First-principles data

Calculations on Ru₃AgNi₂ (space group P3m1) with HSE06 hybrid DFT (remark: doubtful) yield a Voigt–Reuss–Hill shear modulus of 57.58 GPa, a VRH-averaged elastic modulus E of 157.5 GPa, an elastic constant C11 of 415.9 GPa, an elastic constant C12 of 140.5 GPa, an elastic constant C13 of 97.69 GPa and an elastic constant C33 of 308.4 GPa.

Calculations on Cs₂RbIr₃S₆ (space group Cm) with PET-MAD-S 1.6 (machine-learned potential) yield a Voigt–Reuss–Hill shear modulus of 39.02 GPa, a VRH-averaged elastic modulus E of 99.03 GPa, a maximum phonon frequency at Γ (simulation cell) of 336.7 cm-1, an alloy formation enthalpy from the R3m parent compounds CsIrS₂ and RbIrS₂ of 4.011 meV/atom, a Hill-averaged Poisson ratio of 0.269 and a polycrystalline P-wave velocity of 4.200 km/s.

Calculations on MgBeSe₂ (space group I4̄2d) with PET-OMAD-S (machine-learned potential) yield a Voigt–Reuss–Hill shear modulus of 26.31 GPa, a VRH-averaged elastic modulus E of 68.68 GPa, an elastic constant C11 of 89.24 GPa, an elastic constant C12 of 46.95 GPa, an elastic constant C13 of 47.40 GPa and an elastic constant C33 of 70.68 GPa.

With EAM (force field), we obtain for Ta₃Pd₂ (space group I4/mmm) a Voigt–Reuss–Hill shear modulus of 50.52 GPa, a VRH-averaged elastic modulus E of 138.0 GPa, an elastic constant C11 of 206.6 GPa, an elastic constant C12 of 155.9 GPa, an elastic constant C13 of 155.5 GPa and an elastic constant C33 of 196.6 GPa.

Calculations on HfNb₂TaC₄ (space group Pmm2) with PET-OMat-S (machine-learned potential) yield a Voigt–Reuss–Hill shear modulus of 171.7 GPa, a VRH-averaged elastic modulus E of 426.6 GPa, a Hill-averaged Poisson ratio of 0.243, a polycrystalline P-wave velocity of 6.906 km/s, a polycrystalline transverse sound velocity of 4.026 km/s and a ΘD (elastic) of 586.8 K.

With MACE-MPA-0 (machine-learned potential), we obtain for KYRuH₆ (space group F4̄3m) a Voigt–Reuss–Hill shear modulus of 31.98 GPa, a VRH-averaged elastic modulus E of 81.72 GPa, an elastic constant C11 of 109.8 GPa, an elastic constant C12 of 36.93 GPa, an elastic constant C44 of 29.31 GPa and a Hill-averaged Poisson ratio of 0.278.

With SevenNet-l3i5 (machine-learned potential), we obtain for Mn₂Co₄In₅Ga (space group I4/mmm) a Voigt–Reuss–Hill shear modulus of 23.63 GPa, a VRH-averaged elastic modulus E of 66.05 GPa, a maximum phonon frequency at Γ (simulation cell) of 210.8 cm-1, an alloy formation enthalpy from the P4/mmm parent compounds MnCo₂Ga₃ and MnCo₂In₃ of 17.14 meV/atom, a Hill-averaged Poisson ratio of 0.397 and a polycrystalline P-wave velocity of 3.983 km/s.

Calculations on CdHg2ZnTeS3 (space group Amm2) with Stillinger-Weber (force field) yield a Voigt–Reuss–Hill shear modulus of 27.84 GPa, a VRH-averaged elastic modulus E of 73.05 GPa, a maximum phonon frequency at Γ (simulation cell) of 406.2 cm-1, an alloy formation enthalpy from the Amm2 parent compounds CdHg₂ZnTe₄ and CdHg₂ZnS₄ of 10.08 meV/atom, a Hill-averaged Poisson ratio of 0.312 and a polycrystalline P-wave velocity of 3.969 km/s.

With PET-MAD-S 1.6 (machine-learned potential), we obtain for Hf₄RhCd (space group P4/mmm) a Voigt–Reuss–Hill shear modulus of 48.38 GPa, a VRH-averaged elastic modulus E of 127.2 GPa, an elastic constant C11 of 168.5 GPa, an elastic constant C12 of 69.06 GPa, an elastic constant C13 of 102.1 GPa and an elastic constant C33 of 142.4 GPa.

With PET-OMAD-S (machine-learned potential), we obtain for ZrTaSi (space group Imma) a Voigt–Reuss–Hill shear modulus of 68.59 GPa, a VRH-averaged elastic modulus E of 178.4 GPa, a Hill-averaged Poisson ratio of 0.301, a polycrystalline P-wave velocity of 5.045 km/s, a polycrystalline transverse sound velocity of 2.693 km/s and a ΘD (elastic) of 344.5 K.

Calculations on Mg4SnGeO8 (space group F-43m) with rigid-ion Morse (force field) yield a Voigt–Reuss–Hill shear modulus of 62.02 GPa, a VRH-averaged elastic modulus E of 163.8 GPa, a maximum phonon frequency at Γ (simulation cell) of 868.0 cm-1, an alloy formation enthalpy from the Fd3̄m parent compounds Mg₂GeO₄ and Mg₂SnO₄ of 10.49 meV/atom, a Hill-averaged Poisson ratio of 0.321 and a polycrystalline P-wave velocity of 7.242 km/s.

Calculations on Rb2PdCl2FBr (space group Amm2) with PET-MAD-S 1.6+D3(BJ) (machine-learned potential) yield a Voigt–Reuss–Hill shear modulus of 9.24 GPa, a VRH-averaged elastic modulus E of 23.11 GPa, a maximum phonon frequency at Γ (simulation cell) of 406.9 cm-1, a Hill-averaged Poisson ratio of 0.251, a polycrystalline P-wave velocity of 2.740 km/s and a polycrystalline transverse sound velocity of 1.579 km/s.

With r2SCAN meta-GGA, we obtain for tolovkite (IrSbS) (space group P2₁3) a Voigt–Reuss–Hill shear modulus of 97.29 GPa, a VRH-averaged elastic modulus E of 240.7 GPa, an elastic constant C11 of 317.2 GPa, an elastic constant C12 of 69.95 GPa and an elastic constant C44 of 82.82 GPa.

Calculations on Sc2YAlO6 (space group R-3) with r2SCAN meta-GGA yield a Voigt–Reuss–Hill shear modulus of 86.77 GPa, a VRH-averaged elastic modulus E of 220.6 GPa, an elastic constant C11 of 358.9 GPa, an elastic constant C12 of 132.2 GPa and an elastic constant C13 of 66.14 GPa.

With PET-OMat-S (machine-learned potential), we obtain for Ti₄NiPd (space group Cmmm) a Voigt–Reuss–Hill shear modulus of 51.58 GPa, a VRH-averaged elastic modulus E of 137.4 GPa, a Hill-averaged Poisson ratio of 0.332, a polycrystalline P-wave velocity of 5.665 km/s, a polycrystalline transverse sound velocity of 2.840 km/s and a ΘD (elastic) of 380.9 K.

Calculations on Pb₄S₃Se (space group Pmmm) with DFT (PBEsol) yield a Voigt–Reuss–Hill shear modulus of 31.84 GPa, a VRH-averaged elastic modulus E of 80.79 GPa, a Hill-averaged Poisson ratio of 0.269, a polycrystalline P-wave velocity of 3.572 km/s, a polycrystalline transverse sound velocity of 2.009 km/s and a ΘD (elastic) of 223.5 K.